crystal, space group, case, method, remark, result
hydroxylated (0001) surface of wurtzite ZnO with 5.6 bridging OH groups per nm², -, "surface Zn atom (bonded to 3 O, and to N of the adsorbate; 0.7 Å below the adsorbate-free surface's top heavy atom) beside the adsorbed product of the step O-H* + Zr(NMe2)4 → O-Zr(NMe2)3* + HNMe2, coverage 0.92 per nm²", PBEsol ΔSCF on r2SCAN+rVV10 geometries, "its lab check passed, but had no case like this; the slab has an unscreened polarization field; the slab's own field lowers the top's lines by roughly 0.2 eV against the substrate's; the product may have lower forms", XPS chemical shift of Zn 2p3/2 from the substrate component -0.10 eV
B2 RuGa, Pm-3m, r2SCAN structure, HSE06 hybrid DFT, -, ballistic conductance per unit area across the (001) plane 1.15 ×10¹⁵ S/m²; ballistic conductance per unit area across the (110) plane 1.22 ×10¹⁵ S/m²; ballistic conductance per unit area across the (111) plane 1.25 ×10¹⁵ S/m²
monoclinic ZrO2, P21/c, "Al on Zr's site, charge +1, spin 1, about C1 symmetry, nucleus: Zr with 7 O at 2.03 to 2.28 Å, 2.28 Å from the atom with the most spin", HSE06 hybrid DFT, "a lower, rearranged state exists", quadrupole interaction constant eQV_zz/h for zirconium-91 -43.1 MHz; EFG asymmetry (Vxx − Vyy)/Vzz 0.23; spin density integrated over the atom's Voronoi cell -0.022 electrons; s contribution to the site's PAW-sphere spin magnetisation -0.004 electrons; p-projected spin magnetization within the atom's PAW sphere -0.001 electrons; d-orbital spin population in the atom's PAW sphere -0.016 electrons
HfZrO4 (hafnium zirconium oxide), P2_1, "Gd substituting for Zr, an ordered alloy, in the growth that favours it most, with chemical potentials relative to the elements of -7.92 eV for Gd and -9.04 eV for Zr", r2SCAN with HSE06 band edges + a polaron self-interaction correction, the guest's 4f shell is frozen; not checked against measurements, "defect formation energy ΔHD,q (q = 0, EF = EV) 1.87 eV"
the reaction CNH* → CN* + H* on Si-terminated tetragonal WSi2(112), -, -, harmonic transition-state theory on optB88-vdW//rev-vdW-DF2, the same calculation in rev-vdW-DF2 missed its lab check on barriers, "log10 kb (s⁻¹ per site, unit coverages) at 300 °C 0.4"
bare amorphous InGaZnO4 substrate, -, "Cl atom (bonded to Si; one of 2 alike) of intact adsorbed SiHCl3, coverage 0.86 per nm²", PBEsol ΔSCF on r2SCAN+rVV10 geometries, "its lab check passed, but had no case like this; one small patch, and a learned potential made the glass; partly dissociated, with a bond stretched by over 18%; at best metastable, as a reacted form is lower", Cl 2p3/2 XPS binding energy referred to the vacuum level of the surface before adsorption and calibrated to a single measured peak 205.70 eV
amorphous SiO2 between Ru(0001) electrodes with 1.1 more O per nm², -, Si atom (bonded to 3 O at 1.63 to 1.67 Å and 1 Si at 2.49 Å; 1.3 Å from the defect's centre; 4.4 Å into the amorphous SiO2 from the electrode's outer plane) at an O vacancy (3.8 Å into the amorphous SiO2 from the electrode's outer plane) in a stack, r2SCAN ΔSCF, atoms' shifts narrowly missed their lab check; one small model of the interface; the frozen core made Si's shifts 12% too large in test molecules, defect-induced shift in the Si 2p binding energy of the same atom -0.96 eV
amorphous TiO2 with 4.1 OH per nm², -, "reaction Ru(tmm)(CO)3 → Ru(tmm)(CO)2* + CO (Ru(tmm)(CO)3 = tricarbonyl(trimethylenemethane)ruthenium) at a full inhibitor layer of pyridine (bound by pyridine + H* → C5H6N*; 1.4 per nm²), less one molecule per cell,, 1.46 nm² cell", ωB97M-V//r2SCAN+rVV10, not checked against measurements; one patch of a glass that a learned potential made, "ΔEr for forming the adsorbed products from the non-interacting reactants 0.14 eV; reaction energy including product desorption, relative to the separated reactants 0.44 eV"
equilibrium C10H15N2O8⁻(aq) ⇌ C10H14N2O8²⁻(aq) + H⁺(aq), -, "ligand, in any protonation state: ethylenediaminetetraacetate", PBE0-D3(BJ)/SMD//B3LYP-D4 with no outer waters and a literature proton hydration energy, the same calculation in ωB97M-V/SMD missed its lab check; the method's mean absolute error on like measurements is 3.8 log units, pKa (25 °C) 4.9
O2 molecule at an interstitial site in amorphous InGaZnO with an In:Ga:Zn ratio of 1:2:1, -, "at a site beside a void where it rests at charge 0 as a triplet O2 molecule, with O bonded to Zn at 2.37 Å, and O bonded to no metal", DD-PBE0, "a learned potential made the glass; not checked against measurements, and a related check on crystals missed; one site in one model; includes a lasting rearrangement of the glass", trap depth Ec − Et (0/2-) 1.19 eV; trap depth Ec − Et (0/-) 1.23 eV; trap depth Ec − Et (-/2-) 1.15 eV
Ru, P6_3/mmc, Se_Ru at the (10-11) CTB, PBEsol on r2SCAN geometries, not checked against measurements, segregation energy at the smaller site in the fault plane (negative = bound) -0.877 eV
antipolar Pbca phase of HfO2 with Ni substituted on 3.12% of the cation sites and 1.56% of the O sites vacant for charge compensation, -, "stress-free, one quasi-random Hf31NiO63 cell", DFT (PBEsol), not checked against measurements, energy referenced to the polar Pca21 structure -8.1 meV per formula unit
non-crystalline In–Ga–Zn oxide with [In]:[Ga]:[Zn] = 2:1:2, -, O atom (of those within 4 Å) whose 1s level changes most at an O vacancy holding one H (charge +1), r2SCAN ΔSCF, "not checked against measurements; a learned potential made the glass; without the cell's charged background, about 0.2 eV higher per unit of positive charge; some sites include a lasting rearrangement of the glass", "O 1s ⟨ΔEb⟩ over 12 sites (zero at the mean O binding energy of the film without defects) 0.14 eV; O 1s binding energy minus its mean over O atoms in the defect-free film, lowest of 12 sites -0.48 eV; O 1s binding energy minus its mean over O atoms in the defect-free film, highest of 12 sites 0.88 eV"
shorted metal-ferroelectric-metal structure of Pca2_1 HfO2(001) with N-terminated TaN(111) as top and bottom electrodes, -, "8 cation planes thick, rock-salt TaN strained to fit the film, abrupt single-domain model, polarization counted from cubic fluorite", r2SCAN+rVV10, this method missed its lab check; an electrode reconstructed; includes any change in the interface's bonding, "change in electron Schottky barrier height on polarization reversal (P away from minus toward the electrode) -1.51 eV; switching-induced shift of the electron injection barrier, extrapolated to a thick film (P away from minus toward the electrode) -1.08 eV; screening length λ_eff -0.087 Å"
4H-CSi, -, "carbon–silicon divacancy (V(C)–V(Si)), on the hexagonal site of C and the quasi-cubic site of Si, net spin 0 μB at charge -2 and 1 μB at charge -3", HISS, -, ΔQ in the one-dimensional configuration coordinate diagram (-2/-3) 1.70 amu^½ Å; maximum ionic displacement between the -2 and -3 charge states 0.19 Å
Si44N62H26 supercell representing amorphous SiN:H with 20 at% H, -, "one Ne atom, at one cell's lowest site, centred 2.18 Å from the nearest atom of the undisturbed glass, closest contact Ne to H 2.26 Å, at rest", r2SCAN+rVV10, the glass is a bond-switching model, Bader topological charge of Ne -0.04 e; Δr_max of the host atoms 0.12 Å; glass deformation energy E_def 0.02 eV